Computed values

- palladium(II) oxychloride [I4₁/amd], N dopant on an O site, N doping level: 25%: HSE06 theoretical widest gap near the Fermi level 1.428 eV, theoretical gap between filled and empty levels 0.649 eV, net spin moment of the cell 1 μB, largest spin moment on one atom 0.189 μB
- Ga₄In₁₂P₄As₁₁Te [P3m1]: HSE06 theoretical widest gap near the Fermi level 0.436 eV, theoretical gap between filled and empty levels 0.000 eV
- nickel(II) sulfate [Cmcm]: HSE06 (remark: not the ground state) theoretical widest gap near the Fermi level 4.730 eV, theoretical gap between filled and empty levels 4.730 eV, largest spin moment on one atom 1.786 μB; vs experimental value: ordered moment = 2.1 μB (orthorhombic, for Ni, 4.2 K)
- Sc3In2AlN6 [P2/m]: HSE06 theoretical widest gap near the Fermi level 2.132 eV, theoretical gap between filled and empty levels 2.132 eV
- plumboselite (Pb₃SeO₅) [Cmc2₁], Sb dopant on a Se site, on 1 of 4 sublattice sites: DD-r2SCANH theoretical widest gap near the Fermi level 2.406 eV, theoretical gap between filled and empty levels 1.532 eV, net spin moment of the cell 1 μB, largest spin moment on one atom 0.226 μB
- Pb8Se3Te5 [Pmm2], neutral Te vacancy (site 3 of 3), 32-atom cell: HSE06 theoretical widest gap near the Fermi level 0.421 eV, theoretical gap between filled and empty levels 0.421 eV
- RhClI2, Se substituting for I in a sheet, 1 in 16: HSE06 theoretical widest gap near the Fermi level 1.614 eV, theoretical gap between filled and empty levels 1.614 eV, net spin moment of the cell 1 μB, largest spin moment on one atom 0.497 μB
- In3Ga2N5 [Imm2], neutral Ga vacancy, 30-atom cell: HSE06 theoretical widest gap near the Fermi level 1.180 eV, theoretical gap between filled and empty levels 1.180 eV, net spin moment of the cell 3 μB, largest spin moment on one atom 0.751 μB